DFT results

Crystal  Space group  Functional  Result
monoclinic F8MnY2  C2/m  r²SCAN+U  electron DOS effective mass 1.0 m_e; effective density of states in the conduction band at room temperature 2.6e+19 cm^-3; gap to the next-higher conduction band in the same spin channel 0.10 eV; hole density-of-states effective mass 31 m_e; valence-band effective DOS at room temperature 4.2e+21 cm^-3; splitting between the top valence band and the next same-spin band 0.03 eV
cubic Cu3LiSe4Ti  P-43m  DFT-r2SCAN  electron DOS effective mass 3.4 m_e; effective density of states in the conduction band at room temperature 1.5e+20 cm^-3; spacing of the two lowest CBs 0.34 eV; hole effective mass m_h* 0.83 m_e; hole density-of-states effective mass 1.8 m_e; valence-band effective DOS at room temperature 6.2e+19 cm^-3
monoclinic PdS3Si  C2/m  r²SCAN+rVV10  electron DOS effective mass 1.4 m_e; effective density of states in the conduction band at room temperature 4.1e+19 cm^-3; spacing of the two lowest CBs 0.27 eV; hole effective mass m_h* 2.2 m_e; hole density-of-states effective mass 3.0 m_e; valence-band effective DOS at room temperature 1.3e+20 cm^-3
monoclinic DyK3S6Sm2  C2/m  r²SCAN+rVV10  electron DOS effective mass 1.4 m_e; effective density of states in the conduction band at room temperature 4.1e+19 cm^-3; spacing of the two lowest CBs 0.46 eV; hole effective mass m_h* 0.91 m_e; hole density-of-states effective mass 1.7 m_e; valence-band effective DOS at room temperature 5.4e+19 cm^-3
monoclinic Br4GdI2Na3  C2  r²SCAN+rVV10  electron DOS effective mass 30 m_e; effective density of states in the conduction band at room temperature 4.1e+21 cm^-3; gap to the next-higher conduction band in the same spin channel 0.04 eV; absolute energy difference between the majority- and minority-spin conduction band edges 0.90 eV; hole effective mass m_h* 1.3 m_e; hole density-of-states effective mass 2.7 m_e
FrK4I5  Immm  r²SCAN+rVV10  electron DOS effective mass 0.34 m_e; effective density of states in the conduction band at room temperature 5e+18 cm^-3; spacing of the two lowest CBs 0.74 eV; hole effective mass m_h* 2.0 m_e; hole density-of-states effective mass 5.0 m_e; valence-band effective DOS at room temperature 2.8e+20 cm^-3
K3NdSm2S6  C2/m  r²SCAN+rVV10  electron DOS effective mass 1.4 m_e; effective density of states in the conduction band at room temperature 4e+19 cm^-3; spacing of the two lowest CBs 0.46 eV; hole effective mass m_h* 0.94 m_e; hole density-of-states effective mass 1.7 m_e; valence-band effective DOS at room temperature 5.6e+19 cm^-3
orthorhombic NbO4V  C222_1  r²SCAN+U  electron DOS effective mass 1.5 m_e; effective density of states in the conduction band at room temperature 4.4e+19 cm^-3; gap to the next-higher conduction band in the same spin channel 0.00 eV; absolute energy difference between the majority- and minority-spin conduction band edges 0.05 eV; hole effective mass m_h* 1.3 m_e; hole density-of-states effective mass 1.0 m_e
C9H4Cl3IO  P-1  r²SCAN+rVV10  electron DOS effective mass 3.6 m_e; effective density of states in the conduction band at room temperature 1.7e+20 cm^-3; spacing of the two lowest CBs 0.05 eV; hole effective mass m_h* 3.5 m_e; hole density-of-states effective mass 3.3 m_e; valence-band effective DOS at room temperature 1.5e+20 cm^-3
C7H5Br2NO  P212121  r²SCAN+rVV10  electron DOS effective mass 5.0 m_e; effective density of states in the conduction band at room temperature 2.8e+20 cm^-3; spacing of the two lowest CBs 0.00 eV; hole effective mass m_h* 6.7 m_e; hole density-of-states effective mass 5.1 m_e; valence-band effective DOS at room temperature 2.9e+20 cm^-3
tetragonal AlLuO3  I4/mcm  DFT-r2SCAN  electron DOS effective mass 0.73 m_e; effective density of states in the conduction band at room temperature 1.6e+19 cm^-3; spacing of the two lowest CBs 0.98 eV; hole effective mass m_h* 3.1 m_e; hole density-of-states effective mass 12 m_e; valence-band effective DOS at room temperature 9.8e+20 cm^-3
monoclinic ordered CaTe0.75S0.25  P2/c  r²SCAN+rVV10  electron DOS effective mass 0.89 m_e; effective density of states in the conduction band at room temperature 2.1e+19 cm^-3; spacing of the two lowest CBs 0.00 eV; hole effective mass m_h* 0.56 m_e; hole density-of-states effective mass 0.58 m_e; valence-band effective DOS at room temperature 1.1e+19 cm^-3